| crystal | case | theory | remark | result |
|---|---|---|---|---|
| aqueous cleavage of the Si-H bond of Si(NH2)3-H (a cluster model of hydrogen-rich nitride or polysilazane) by water | associative route in pure H₂O, 3 explicit waters in addition to the reactants | ωB97M-V/SMD//B3LYP-D4 | this method missed its lab check | G_rel of the reactant complex (RC) at 25 °C, with the infinitely separated reactants set to zero 14.7 kJ mol⁻¹; G(TS1) − G(separated reactants) for Si–O bond formation with H transfer at 25 °C 71.5 kJ mol⁻¹; relative free energy ΔG of the adduct IM1 at 25 °C (separated reactants taken as zero) -11.2 kJ mol⁻¹; G(TS2) − G(separated reactants) at 25 °C (TS2: Si–O formation + 2 H transfers) 59.4 kJ mol⁻¹; relative free energy at 25 °C of the adduct formed as the second intermediate, with the sum of the isolated reactants set to zero -18.9 kJ mol⁻¹; Gibbs free energy of TS3 (Si-H bond cleavage) relative to the separated reactants at 25 °C 50.7 kJ mol⁻¹ |
| a-Al2O3 | one Ne atom, diffusion bottleneck of a single cell, in an Al6O6 ring, centered 0.68 Å from the closest atom of the guest-free glass, closest contact d(Ne–O) = 2.17 Å | transition-state theory on r²SCAN+rVV10 | not checked against measurements; a learned potential made the glass; bonds of the glass change; uncertain by an order of magnitude or more; a real film may be far more permeable | decadic logarithm of the gas permeability coefficient in mol·m⁻¹·s⁻¹·Pa⁻¹ for that cell at infinite dilution and 25 °C -72.7; decadic logarithm of the gas permeability coefficient in mol·m⁻¹·s⁻¹·Pa⁻¹ for that cell at infinite dilution and 200 °C -51.0; decadic logarithm of the gas permeability coefficient in mol·m⁻¹·s⁻¹·Pa⁻¹ for that cell at infinite dilution and 400 °C -40.0 |
| CuAu-ordered Ga0.5Al0.5As | point defect Sb(Ga), atomically ordered alloy | r²SCAN with HSE06 band edges | - | zero-phonon line for electron capture in charge state +2 1.12 eV; relaxation energy for electron capture in charge state +2 0.20 eV; average phonon energy ⟨ħω⟩ for electron trapping at a defect of charge +2 28 meV; S (Huang–Rhys, lower bound) for e⁻ capture at q = +2 7.1; classical electron capture barrier ΔEb (initial charge +2) 1.05 eV; emission FWHM at 300 K for electron capture in charge state +2 0.25 eV |
| crystalline InGaZnO4 (R3m) at a substitutional Nb doping level of 1.4×10²¹/cm³ (Zn-site fraction 11.1%) | gallium and zinc occupying different crystal layers, neutral dopant superlattice, r2SCAN cell parameters of the undoped host, SOC excluded | LAK on r²SCAN geometries | not checked against measurements; one dopant per cell can't show mixed charge states | free electrons per dopant 1 |
| a-InGaZnO4 cooled at a rate of 3 × 10¹² K/s | O atom (bonded to 2 In, 1 Ga and 1 Zn; 3.57 Å from the defect) at an O vacancy holding one H (charge -1; as H on metal; the missing O was bonded to 3 In; nearest metals In at 1.9 Å, In at 1.9 Å, In at 2.0 Å, Zn at 2.9 Å and Ga at 3.5 Å) | HSE06 on r²SCAN geometries | such values missed their lab check; a learned potential made the glass; metals trap two of the electrons, and in HSE06 such forms are almost never as stable as charge +1; includes a lasting rearrangement of the glass | C_Q(¹⁷O) -2.67 MHz |
| α-cristobalite SiO2(101) with 4.9 single silanols per nm² | etch step (*O)3SiBr + HF(g) + H2O(g) → (*O)3SiF + HBr(g) + H2O(g) (HF replacing Br, with H2O as the proton's relay), 1.63 nm² cell | HSE06-D3(BJ)//r²SCAN+rVV10 | not checked against measurements | co-adsorption energy of the two reactant molecules (negative if bound) -1.32 eV; energy of reaction for infinitely separated reactants and products -0.43 eV; reaction energy before product desorption (relative to isolated reactants) -1.27 eV; E_des (both gaseous products together) 0.84 eV |
| the gas-phase protolysis MoCl4 + (CH3)2NNH2 → Mo(CH3N(CH3)NH)Cl3 + HCl | - | transition-state theory with Eckart tunneling on ωB97M-V//ωB97X-D3(BJ) | this method missed its lab check on rates; overstated, as the saddle lies below the reactants | log10 per-collision reaction probability (HPL, 100 °C) -1.7; log10 per-collision reaction probability (HPL, 200 °C) -2.6; log10 per-collision reaction probability (HPL, 300 °C) -3.1; log10 per-collision reaction probability (HPL, 400 °C) -3.4 |
| amorphous In-Ga mixed oxide with a molar In-to-Ga ratio of 1:1 | O atom (bonded to 3 In and 1 Ga at 2.12 to 2.27 Å), defect-free quenched configuration #2 | r2SCAN meta-GGA | such values missed their lab check; a learned potential made the glass | C_Q(¹⁷O) -2.42 MHz; asymmetry parameter of the nuclear quadrupole interaction 0.86 |